DFT results

Compound  Symmetry  System  Method  Remark  Result
reaction Ru(C2H5)Cp(CO)2* → Ru(C2H5)Cp(CO)* + CO* on Ru(0001) precovered with 1.9 (Cp) per nm²  -  1.59 nm² surface supercell  harmonic transition-state theory on rev-vdW-DF2  this method missed its lab check on clean surfaces' barriers; may be too fast, as any rise to the separated fragments isn't counted  log10(kf/s⁻¹) at 200 °C 12.1; log10(kf/s⁻¹) at 300 °C 12.3; log10(kf/s⁻¹) at 400 °C 12.4; log₁₀ of the reaction probability per gas-surface collision at 300 °C, without blocking by the layer 0.0
Hf  P63/mmc  interstitial Co  optB86b-vdW on r²SCAN geometries  not checked against measurements  dissolution energy of Co, referenced to bulk Co 1.14 eV
amorphous multicomponent oxide with In, Ga and Zn cations in a mole ratio of 2:2:1  -  Ga atom (bonded to 4 O; 2.49 Å from the defect) at interstitial H (charge -1; as a hydroxyl; nearest metals Zn at 2.5 Å, Ga at 2.5 Å, In at 2.7 Å, Ga at 2.8 Å and Ga at 2.8 Å)  LAK on r²SCAN geometries  such values missed their lab check; a learned potential made the glass; metals trap two of the electrons, and in HSE06 such forms are almost never as stable as charge +1  ⁷¹Ga NMR quadrupolar coupling parameter C_Q -13.8 MHz
reaction MoO2F2(g) + SiH(CH3)3(g) → Mo(s) + SiF2(g) + 2 CO(g) + 7/2 H2(g) + CH3(g)  -  -  ωB97M-V with measured sublimation enthalpies  this method missed its lab check  ΔrH(298 K) 3.93 eV
amorphous In2O3  -  O atom (bonded to 3 In; to 4 In without the defect; 3.72 Å from the defect) at an O vacancy (charge +2; the missing O was bonded to 4 In; nearest metals In at 2.5 Å, In at 2.6 Å, In at 2.6 Å, In at 2.8 Å and In at 3.3 Å)  LAK on r²SCAN geometries  such values missed their lab check; a learned potential made the glass  ¹⁷O NMR quadrupolar coupling parameter C_Q 4.70 MHz
HfO₂:Sm (6.25 cat%) in the monoclinic P21/c phase with compensating V_O on 1.56% of sites  -  zero stress, one Hf₃₀Sm₂O₆₃ special quasirandom structure (SQS)  r²SCAN+rVV10  not checked against measurements  energy above the polar orthorhombic phase (Pca2_1) -25.2 meV per formula unit
amorphous InGaZnO₄ with a low mass density of 5.24 g cm⁻³  -  Zn atom (bonded to 4 O at 1.89 to 2.11 Å), non-defective cell, melt-quench realization 6  LAK on r²SCAN geometries  such values missed their lab check; a learned potential made the glass; the sign means little, as η is near 1  ⁶⁷Zn quadrupolar coupling constant C_Q 27.7 MHz
the reaction SiH3* → SiH2* + H* on Si-terminated C54-TiSi2(111)  -  -  harmonic transition-state theory on RPBE//rev-vdW-DF2  -  log10(kf/s⁻¹) at 200 °C 11.4; log10(kf/s⁻¹) at 300 °C 11.7; log10(kf/s⁻¹) at 400 °C 11.9; log10 of the reverse rate coefficient in s⁻¹ per surface site at 300 °C, for unit coverages of the reacting species 10.4
(10-10) 180° domain wall in wurtzite Al₀.₉₁₇La₀.₀₈₃N  -  IDB* zigzag inversion boundary, a single random decoration of 216 lattice sites  LDA on r²SCAN+rVV10 geometries  not checked against measurements  wall energy 170 mJ/m²; mean DW migration barrier, planar wall, per step 537 mJ/m²
Al vacancy on the Al-terminated (100) surface of C2/m Al₈Mo₃  -  ideal cleavage, energetically preferred termination, indexed in the cell with β = 101°  DFT (PBEsol)  the same calculation in r2SCAN missed its lab check on pure metals' adatoms  Em∥, migration barrier in the [0-10] direction 0.74 eV; activation energy Q for [0-10] diffusion, formation plus migration, at exact stoichiometry and 300 °C 1.48 eV; migration energy perpendicular to [0-10] 1.77 eV; total activation energy of diffusion (E_form + E_mig), direction perpendicular to [0-10], stoichiometric crystal at 300 °C 2.51 eV
reaction Rh(acac)(CO)2* → Rh(CH3C(O)CHC(CH2)O)(CO)2* + H* on Rh(111) precovered with 5.7 NH per nm²  -  1.57 nm² cell, acac: acetylacetonate  RPBE//rev-vdW-DF2  the barrier may be too high, as the path starts above the reactants' lowest state  intrinsic activation energy of the surface step, from the adsorbed reactant 1.64 eV; apparent activation energy relative to the gas-phase reactant 1.45 eV; ETS(covered) − ETS(clean), both relative to the gas phase 1.70 eV
Al(111) + 4.8 I/nm² (adsorbed on the bare surface)  -  reaction HI(g) → I(surface) + 1/2 H2(g), surface unit cell of 0.83 nm²  rev-vdW-DF2//r²SCAN+rVV10  r2SCAN+rVV10 missed its lab check  ΔEr averaged over coverage from 0 to this value -1.38 eV
cubic GaP  -  substitutional As on the P site, each chemical potential set to the energy per atom of the pure element  rev-vdW-DF2 with HSE06 band edges  not checked against measurements  formation energy (EF = Eg/2) 0.24 eV; lowest-formation-energy charge state at midgap 0.00 e
aqueous cleavage of the Si-O bond of Si(CH3)3-OSiH3 (a cluster model of a low-k organosilicate) by HF with acetic acid  -  direct reaction with 1 M pre-associated etchant without forming an adduct, 3 extra explicit solvent waters  PBE0-D3(BJ)/SMD//B3LYP-D4  this method missed its lab check; the change with temperature is unreliable  log10 of the Eyring rate constant per bond (s⁻¹) at 80 °C and 1 M preassociated etchant -3.2
CCHCH(O)CHCHCH ring adsorbed on Ir(211)  -  -  rev-vdW-DF2  this method missed its lab check  ΔE_form with H₂O, CH₄ and H₂ gases as the energy reference 5.60 eV
hexagonal La₂O₃  P-3m1  substitutional Pb on the La site  r²SCAN with HSE06 band edges  this method missed its lab check on levels  zero-phonon line for electron capture in charge state +1 3.35 eV; reorganization energy for electron capture by the q = +1 defect 1.70 eV; average phonon energy for electron capture in charge state +1 47 meV; classical electron capture barrier for charge state +1 0.40 eV; 300 K emission peak width (FWHM) for capture of a CBM electron by the +1 charge state 0.78 eV
diamond cubic Si  Fd-3m  C on Si's site next to interstitial Co, charge 0, spin 1/2, about C2v symmetry, nucleus: Co with 9 Si at 2.34 to 2.66 Å, part of the defect and with the most spin  hybrid DFT (HSE06)  transition-metal guests' couplings missed their lab check; the orbital term is left out, and may be large  ⁵⁹Co Fermi contact coupling constant -226 MHz; axial hyperfine interaction constant b for Co-59 (A∥ = a + 2b) -133 MHz
amorphous indium gallium oxide with an atomic In:Ga ratio of 1:2  -  O atom (bonded to 1 In and 3 Ga; to 3 Ga without the defect; 3.77 Å from the defect) at interstitial H (charge -1; as a hydroxyl; nearest metals Ga at 2.4 Å, In at 2.5 Å, In at 2.8 Å, Ga at 2.9 Å and Ga at 3.0 Å)  DFT (r2SCAN)  not checked against measurements; a learned potential made the glass; it may ionize in a larger cell; metals trap two of the electrons, and in HSE06 such forms are almost never as stable as charge +1; without the cell's charged background, about 0.2 eV higher per unit of positive charge; with the core hole its sign may differ  O 1s XPS binding energy shift (initial-state approximation) referenced to the mean of all O sites in the defect-free film 0.28 eV; initial-state chemical shift of the O 1s XPS binding energy from the same atom's defect-free value 0.19 eV
orthorhombic Ba₃Sn₅  Cmcm  crystal structure from r2SCAN, cell edges b, a, c in order of increasing length  LAK + Boltzmann transport with a constant mean free path  the same calculation in r2SCAN missed its lab check  initial slope dρ_H/dB of the ordinary Hall resistivity for B ∥ a at 295 K (negative if electron-like) 3.54 ×10⁻¹⁰ m³/C; low-field ordinary Hall constant at 295 K for a field applied along the b direction (positive if hole-like) 8.99 ×10⁻¹⁰ m³/C; ordinary weak-field Hall coefficient at 295 K with the field along the c axis (negative for electron-like carriers) -1.52 ×10⁻¹⁰ m³/C; ordinary Hall coefficient R0 in the weak-field limit at 295 K, averaged over directions (negative for electron-like carriers) 3.67 ×10⁻¹⁰ m³/C
cubic Cu  Fm-3m  interstitial N atom, preferred site, N with 6 Cu nearest neighbors, NH₃ as N source and H₂ as by-product  r²SCAN+rVV10 on rescaled r²SCAN geometries  the same calculation in r2SCAN missed its lab check on heats of solution  solution energy without ZPE correction 2.90 eV; solution energy including r2SCAN zero-point energy 2.48 eV
clean NiAl(110) surface  -  Hf atom (bonded to 4 N, and to Ni of the surface) of intact adsorbed Hf(NMe2)4, adsorbed at an areal density of 1.08/nm²  r²SCAN on r²SCAN+rVV10 geometries  -  Bader atomic charge q(Hf) in the electronic ground state 2.25 e; final-state partial charge on Hf from Bader analysis, including the charge of the core hole 2.00 e; number of electrons gained by the adsorbate on core-hole formation from Bader analysis, which overestimates the charge transfer 0.95
interfacial Ti in the Cu(111)/Ta-TaN(0001) coincidence interface (Ta-terminated TaN, WC structure type)  -  1 solute per 0.66 nm², 4:3 surface unit cell match, twist angle 30°, TaN strain -0.6% and -0.6%  DFT (PBEsol)  the same calculation in r2SCAN missed its lab check; an idealized interface, with no sites tried inside the TaN; the conductor would break within itself first  effect of solute on work of separation, per solute atom, Rice-Wang (positive = cohesion-enhancing, negative = embrittling), Cu-side fracture surface carrying the solute 0.20 eV
gas-phase dissociative ionization e⁻ + ZnMe(CH2Ph) → Zn(CH2Ph) + CH3⁺ + 2 e⁻  -  -  PBE0-D3(BJ)//ωB97X-D3(BJ)  not checked against measurements  thermochemical onset at 0 K 12.93 eV
strontium–tantalum neutral-atom pair in isolation  -  collision treated classically, repulsive wall only, lowest state found, as a function of relative translational energy  scalar-relativistic MP2  not checked against measurements; less sure, as one determinant describes the pair poorly  momentum-transfer cross section at 100 eV 5.03 Å²; momentum-transfer cross section at 300 eV 3.23 Å²; momentum-transfer cross section at 1000 eV 1.83 Å²